compound  system  functional  remark  interatomic distance in the O–O bond [angstrom]  highest harmonic frequency from a partial Hessian of the defect atoms only [cm-1]  Bader charge averaged over those O atoms [e]
(O2)_i in amorphous In–Ga–Zn–O (In:Ga:Zn = 1:4:1)  charge -1, as a superoxide ion, with O bonded to Ga at 2.17 Å, In at 2.32 Å, and O bonded to Ga at 2.29 Å  r2SCAN  a learned potential made the glass  1.310  1221  -0.40
a-Ga-Zn-O (Ga:Zn = 1:2) containing an O_i defect  charge 0, as a peroxide ion, with O bonded to Zn at 1.96 Å, Ga at 1.98 Å, and O bonded to Ga at 1.89 Å, Zn at 2.08 Å  r2SCAN  a learned potential made the glass; the holes would rather be in the valence band  1.470  928  -0.70